## MgPt2Al (space group Fm-3m, #225)
DFT-r2SCAN results
volume: 14.8 Å^3/atom

## FeCo2 (space group C2/m)
DFT-r2SCAN results
volume: 11.3 Å^3/atom

## HfTiC (space group P3m1, #156)
DFT-r2SCAN results
volume: 14.9 Å^3/atom

## Ta3WMo2 (space group P4/mmm, #123)
DFT-r2SCAN results
volume: 16.7 Å^3/atom

## Sr4Hf3TiO12 (space group P-1, #2)
DFT-r2SCAN results
volume: 13.2 Å^3/atom

## ScMgAuAl (space group F-43m, #216)
DFT-r2SCAN results
volume: 18.5 Å^3/atom

## RbTlWS4 (space group P21/m)
r2SCAN+rVV10 results
volume: 29.6 Å^3/atom

## NiPd2Sn8 (space group P-1)
DFT-r2SCAN results
volume: 23.8 Å^3/atom

## Ce2PaO4Se (space group P4/mmm, #123)
r2SCAN+U results
volume: 17.5 Å^3/atom

## ScZr (space group Cmcm)
DFT-r2SCAN results
volume: 23.8 Å^3/atom

## TiNbAlC (space group P6_3mc, #186)
DFT-r2SCAN results
volume: 14.2 Å^3/atom

## Mg2Cu3Al2 (space group R-3m, #166)
DFT-r2SCAN results
volume: 15.5 Å^3/atom